r2SCAN+rVV10 run on CrNbSe4S in P21/m finished: monolayer ionization potential = 5.00 eV, vacuum level difference across the freestanding monolayer = 0.00 eV, calculated band gap increase from bulk to freestanding monolayer = 0.00 eV, areal magnetization of an isolated monolayer = 16.1 μB per nm², E_exfol = 26.0 meV/Å²
r2SCAN+rVV10 run on PrIrBr in #164, orbitals: Br Ir Pr (remark: 4f levels left out) finished: monolayer ionization potential = 4.73 eV, vacuum level difference across the freestanding monolayer = 0.00 eV, calculated band gap increase from bulk to freestanding monolayer = 0.00 eV, E_exfol = 13.26 meV/Å², Br s-orbital weight at EF in the free-standing layer = 0.00 %
r2SCAN+D4 run on ScSe2S in #63 finished: monolayer ionization potential = 5.09 eV, vacuum level difference across the freestanding monolayer = 0.00 eV, calculated band gap increase from bulk to freestanding monolayer = 0.00 eV, areal magnetization of an isolated monolayer = 0 μB per nm², E_exfol = 21.7 meV/Å²
r2SCAN+D4 run on TiTe5 in Cmcm, orbitals: Te Ti finished: monolayer ionization potential = 4.40 eV, vacuum level difference across the freestanding monolayer = 0.00 eV, calculated band gap increase from bulk to freestanding monolayer = 0.00 eV, areal magnetization of an isolated monolayer = 0 μB per nm², E_exfol = 14.4 meV/Å²
r2SCAN+rVV10 run on Rb4OI in #63 finished: monolayer ionization potential = 2.60 eV, vacuum level difference across the freestanding monolayer = 0.00 eV, calculated band gap increase from bulk to freestanding monolayer = 0.00 eV, areal magnetization of an isolated monolayer = 0 μB per nm²
r2SCAN+rVV10 run on Zn2In2S5 in #160, orbitals: In S Zn finished: monolayer ionization potential = 5.40 eV, vacuum level difference across the freestanding monolayer = 3.68 eV, calculated band gap increase from bulk to freestanding monolayer = -0.37 eV, areal magnetization of an isolated monolayer = 0 μB per nm², E_exfol = 55.3 meV/Å²
r2SCAN+D4 run on 1T'-TaTe2 in C2/m, orbitals: Ta Te finished: monolayer ionization potential = 4.85 eV, vacuum level difference across the freestanding monolayer = 0.00 eV, calculated band gap increase from bulk to freestanding monolayer = 0.00 eV, areal magnetization of an isolated monolayer = 0 μB per nm², E_exfol = 21.9 meV/Å²